First-principles data

Crystal  Symmetry  Case  Theory  Remark  Result
MoReS2Te2  P3m1  Bi substituting for Re (site 1 of 2), 1 in 6  DFT-r2SCAN  -  density of states N(E) averaged over approximately E_F ± 0.4 eV 0.393 states/eV per atom
La4Cu2O  I4/mmm  S substituting for O, 1 in 5  DFT-HSE06  -  density of states N(E) averaged over approximately E_F ± 0.4 eV 0.704 states/eV per atom
CdPb2S2Se  I4/mmm  -  BEEF-vdW  -  density of states N(E) averaged over approximately E_F ± 0.4 eV 0.115 states/eV per atom
WV3Se8  -  neutral V vacancy (site 3 of 3) in a sheet, 36-atom cell  DFT-r2SCAN  -  density of states N(E) averaged over approximately E_F ± 0.4 eV 0.386 states/eV per atom; spin polarization near E_F -18.55 %; net spin magnetisation per cell 5.372 μ_B; highest spin magnetic moment among all atomic sites 1.042 μ_B
Ti5Se4  I4/m  point defect Cr_Ti (7-fold site), 1-in-15 replacement  DFT-HSE06  -  density of states N(E) averaged over approximately E_F ± 0.4 eV 0.482 states/eV per atom
CdI2-type titanium ditelluride  -  -  r²SCAN+D3(BJ)-ATM  -  density of states N(E) averaged over approximately E_F ± 0.4 eV 0.461 states/eV per atom
In2PdSc  C2/m  point defect Sn_In (12-fold site), 1-in-16 replacement  DFT-HSE06  -  density of states N(E) averaged over approximately E_F ± 0.4 eV 0.451 states/eV per atom
Al3Ga2N3P2  R3m  -  MS1  -  density of states N(E) averaged over approximately E_F ± 0.4 eV 0.056 states/eV per atom
Al12W  Im-3  -  optB88-vdW  doubtful  density of states N(E) averaged over approximately E_F ± 0.4 eV 0.319 states/eV per atom
RhNbAs2  Pnma  -  mBEEF  -  density of states N(E) averaged over approximately E_F ± 0.4 eV 0.453 states/eV per atom
Ta7Nb7V7C13P  R3  -  DFT (LDA)  -  density of states N(E) averaged over approximately E_F ± 0.4 eV 0.492 states/eV per atom
Ir4LaSrGe4  P4/mmm  -  DFT-HSE06  -  density of states N(E) averaged over approximately E_F ± 0.4 eV 0.288 states/eV per atom
V2MgO4  I41/amd  point defect Na_Mg, 1-in-4 replacement  DFT-r2SCAN  not the ground state  density of states N(E) averaged over approximately E_F ± 0.4 eV 0.452 states/eV per atom; spin polarization near E_F 99.70 %; net spin magnetisation per cell 15 μ_B; highest spin magnetic moment among all atomic sites 1.538 μ_B
Sr2Ir5Ge4  Fmmm  -  DFT-HSE06  -  density of states N(E) averaged over approximately E_F ± 0.4 eV 0.286 states/eV per atom
Cu2Ba2S3O  Fmmm  -  DFT-PBEsol  -  density of states N(E) averaged over approximately E_F ± 0.4 eV 0.332 states/eV per atom; Hill shear modulus 26.59 GPa; Young's modulus (Voigt–Reuss–Hill average) 70.23 GPa; maximum phonon frequency at Γ (simulation cell) 436.2 cm^-1; ν (Hill average) 0.321; isotropic aggregate V_P 4.490 km s⁻¹
AlWTi2  Fm-3m  point defect v_W^0, 32 atoms per supercell  DFT-r2SCAN  doubtful: the average over energy may be far from the value at the Fermi level itself, and can even change the other way  density of states N(E) averaged over approximately E_F ± 0.4 eV 0.661 states/eV per atom
GaNi2La  R-3m  point defect Co_Ni, 1-in-16 replacement  SG4  -  density of states N(E) averaged over approximately E_F ± 0.4 eV 0.712 states/eV per atom
TiWCo3Al3  P-4m2  -  rVV10  -  density of states N(E) averaged over approximately E_F ± 0.4 eV 1.120 states/eV per atom; spin polarization near E_F 1.62 %; highest spin magnetic moment among all atomic sites 0.485 μ_B
VTi3C2N2  Cm  point defect B_i^0, 32 atoms per supercell  TM  -  density of states N(E) averaged over approximately E_F ± 0.4 eV 0.376 states/eV per atom
ScZrSnC  P-6m2  -  HISS  -  density of states N(E) averaged over approximately E_F ± 0.4 eV 0.285 states/eV per atom
Al8Fe4Zr  C2/m  -  DFT-r2SCAN  -  density of states N(E) averaged over approximately E_F ± 0.4 eV 0.442 states/eV per atom; spin polarization near E_F -23.72 %; highest spin magnetic moment among all atomic sites 1.909 μ_B
NbTaCuSb3  I212121  -  DFT-HSE06  -  density of states N(E) averaged over approximately E_F ± 0.4 eV 0.405 states/eV per atom
Ge2TeSe2S4  C2/m  -  vdW-DF3-opt2  -  density of states N(E) averaged over approximately E_F ± 0.4 eV 0.151 states/eV per atom
Pt7Mg  Fm-3m  point defect Fe_Pt (next to 12 Pt), Fe doping level: 14.3%  DFT-r2SCAN  -  density of states N(E) averaged over approximately E_F ± 0.4 eV 0.706 states/eV per atom; spin polarization near E_F -1.71 %; net spin magnetisation per cell 4.835 μ_B; highest spin magnetic moment among all atomic sites 3.603 μ_B
GaMn2W  Fm-3m  point defect Mn_Ga^0, 32 atoms per supercell  DFT-PBEsol  -  density of states N(E) averaged over approximately E_F ± 0.4 eV 0.835 states/eV per atom; spin polarization near E_F -25.24 %; net spin magnetisation per cell 7.84 μ_B; highest spin magnetic moment among all atomic sites 1.514 μ_B
IrWNbO9  P3  point defect Nb_i^0, 36 atoms per supercell  DFT-r2SCAN  -  density of states N(E) averaged over approximately E_F ± 0.4 eV 0.352 states/eV per atom
Ni5ZrAs  P4/mmm  point defect v_As^0, 28 atoms per supercell  optB86b-vdW  -  density of states N(E) averaged over approximately E_F ± 0.4 eV 0.375 states/eV per atom
Si5CGe4  P1  point defect Sb_Ge (site 4 of 4), 1-in-12 replacement  DFT (LDA)  -  density of states N(E) averaged over approximately E_F ± 0.4 eV 0.115 states/eV per atom
MoN  P63/mmc  Lu substituting for Mo (site 1 of 2), 25% Lu  DFT (LDA)  doubtful: the average over energy may be far from the value at the Fermi level itself, and can even change the other way  density of states N(E) averaged over approximately E_F ± 0.4 eV 0.327 states/eV per atom
ZnPdHf2Ge2  Pmc21  point defect Au_Zn, 1-in-4 replacement  r²SCAN+SOC  -  density of states N(E) averaged over approximately E_F ± 0.4 eV 0.448 states/eV per atom
SbVO4  P21/c  -  WC  not the ground state  density of states N(E) averaged over approximately E_F ± 0.4 eV 0.331 states/eV per atom; spin polarization near E_F 64.22 %; highest spin magnetic moment among all atomic sites 1.690 μ_B
GaCa4Sb  P4/mmm  -  r²SCAN+SOC  -  density of states N(E) averaged over approximately E_F ± 0.4 eV 0.388 states/eV per atom